Computed values

antifluorite lithium telluride (Fm-3m, No. 225), (001) plane strained biaxially by -1.5%, remaining dimensions unchanged
functional: r2SCAN+D3(BJ)
strain energy per atom: 2.205 meV/atom
mean in-plane stress (negative in compression): -1.091 GPa

LaAlSeS (Pm, No. 6), biaxially strained by +0.8% in the (001) plane
functional: DFT-r2SCAN
strain energy per atom: 1.194 meV/atom
mean in-plane stress (negative in compression): 0.976 GPa

PbSi4C (Imm2, No. 44), -1.2% uniaxial strain parallel to [010]
functional: PET-OMat-S (machine-learned potential)
strain energy per atom: 0.995 meV/atom
uniaxial stress σ (positive in tension): -1.358 GPa

B3As2Sb (Imm2, No. 44), biaxially strained by -1.2% in the (010) plane
functional: DFT-PBEsol
strain energy per atom: 4.392 meV/atom
mean in-plane stress (negative in compression): -3.932 GPa

cubic CaSiO3 perovskite (Pm-3m), -1% uniaxial strain along [001]
functional: DFT (LDA)
strain energy per atom: 0.896 meV/atom
uniaxial stress σ (positive in tension): -3.286 GPa

gallium aluminum arsenide GaAl2As3 (I-4m2, No. 119), +1% uniaxial strain parallel to [001]
functional: optPBE-vdW
strain energy per atom: 0.516 meV/atom
uniaxial stress σ (positive in tension): 0.734 GPa

CdI2-type hafnium diselenide, -1.5% [11-20] uniaxial strain, lateral dimensions fixed
functional: r2SCAN+D3(BJ)
strain energy per atom: 2.435 meV/atom
uniaxial stress σ (positive in tension): -2.007 GPa

GeSe (germanium selenide) (R-3m, No. 166), +1.2% shear, axes [1-100] and [11-20]
functional: DFT (LDA)
strain energy per atom: 0.474 meV/atom
shear stress component: 0.517 GPa

TaNbW2Mo8 (P-1), -1.2% biaxial strain in the (100) plane
functional: MACE-MPA-0 (machine-learned potential)
strain energy per atom: 6.914 meV/atom
mean in-plane stress (negative in compression): -5.845 GPa

c-boron arsenide, -0.8% uniaxial strain parallel to [110]
functional: PET-OMat-S (machine-learned potential)
strain energy per atom: 0.908 meV/atom
uniaxial stress σ (positive in tension): -2.465 GPa

γ-H4NBr (P4/nmm), +0.75% uniaxial strain along [100]
functional: PET-OMAD-S+D3(BJ) (machine-learned potential)
strain energy per atom: 0.053 meV/atom
uniaxial stress σ (positive in tension): 0.199 GPa

Zn3S2Te (P3m1, No. 156), biaxially strained by -1.5% in the (0001) plane
functional: DFT-PBEsol
strain energy per atom: 4.994 meV/atom
mean in-plane stress (negative in compression): -2.070 GPa